PET-OMAD-S (machine-learned potential) run on ordered GeSe0.25Te0.75 [Cm, #8], (001)-plane biaxial strain: -2.4% finished: ΔE vs. the undeformed cell = 5.085 meV per atom, average in-plane normal stress (+ tensile, − compressive) = -1.213 GPa
r2SCAN run on BeHgGe2As4 [Ama2] finished: mass per unit volume = 6.041 g/cc, mean nearest-neighbour distance = 2.385 Å, length of lattice vector a = 8.021 Å, lattice parameter b = 8.036 Å, cell length c = 11.16 Å
WC run on Cd2HgZnS4 [P1] finished: formation energy from the elements = -0.67 eV/atom
PBEsol run on Li2TaO3 [C2/c, #15] finished: volume per atom = 9.0 Å3/atom
HSE03 run on CrRu8 [I4/mmm] finished: calculated band-gap energy = 0.00 eV
PBEsol run on Cd3Zn3S2Se4 [P3m1] finished: directional harmonic mean hole mass ⟨1/m_h*⟩⁻¹ = 0.258 m₀
PET-MAD-S 1.6 (machine-learned potential) run on TaW2Ru [Fm-3m] (remark: without LO-TO splitting) finished: ω_max(Γ) = 203 cm-1
r2SCAN run on In2Al5P6As [R3m] finished: formation energy from the elements = -0.60 eV/atom
rev-vdW-DF2 run on ordered PtS0.6Se1.2Te0.2 [P3m1, #156], (0001)-plane biaxial strain: +2.25% finished: volume per atom = 20.3 Å3/atom
HSE06 run on ZnCd3S4 [P-43m] finished: calculated band-gap energy = 2.34 eV
PET-MAD-S 1.6+D3(BJ) (machine-learned potential) run on TiSn2S4Se2 [Cm, #8] finished: Hill shear modulus = 20.21 GPa, E_Hill = 50.78 GPa, Poisson's ratio (Hill) = 0.256
optPBE-vdW run on LiTiRhSn [F-43m, #216] finished: volume per atom = 15.7 Å3/atom
r2SCAN run on PbHOBr [P63mc] finished: mass per unit volume = 6.242 g/cc, mean nearest-neighbour distance = 1.834 Å, length of lattice vector a = 4.206 Å, cell length c = 10.56 Å, ⟨d⟩ from the Pb site to its 3 NNs = 2.514 Å [experimental value: PbHOBr (rhombic (laurionite-type, bromolaurionite), Pnma): density 6.721 g/cm³ (single crystal, 292 K, printed as specific gravity)]
r2SCAN run on PbMgS2 [I-42d, #122] finished: formation energy from the elements = -1.01 eV/atom
PBEsol run on Sc4Pd2AgIn [R-3m, #166], (11-20)-plane biaxial strain: +1% finished: calculated band-gap energy = 0.00 eV
HSE12 run on CdZn2STe2 [C222, #21], (001)-plane biaxial strain: +1% finished: calculated band-gap energy = 0.94 eV
MVS run on WTiO4 [I41md, #109], (001)-plane biaxial strain: +0.8% (remark: doubtful: the average over energy may be far from the value at the Fermi level itself, and can even change the other way) finished: density of states within about 0.4 eV of the Fermi energy = 0.502 states/eV per atom
LDA run on C2H6Hg [P21/c] (remark: doubtful: it includes the strain energy of another functional's geometry) finished: formation energy from the elements = -0.04 eV/atom
HSE06 run on Gd2CuO4 [I4/mmm, #139], pressure: 8 GPa (remark: doubtful: a missing or small moment may come from starting with too little spin, or none) finished: net spin moment = 1.99 μB per atom
HSE06 run on Hg2PbSiP4 [I-4, #82] finished: calculated band-gap energy = 0.63 eV
PET-OMat-S (machine-learned potential) run on MnIrCoSn [F-43m, #216] finished: volume per atom = 14.9 Å3/atom
EV93 run on K4CuAgSbBi [Cm, #8], +1% uniaxial strain parallel to [001] finished: directional harmonic mean hole mass ⟨1/m_h*⟩⁻¹ = 1.542 m₀
PBEsol run on Nb5W4Cr [P4/mmm] finished: bulk modulus = 242 GPa
CHGNet 0.3.0 (machine-learned potential) run on L10 NiFe, +0.75% uniaxial strain parallel to [110] (remark: without LO-TO splitting) finished: ω_max(Γ) = 156 cm-1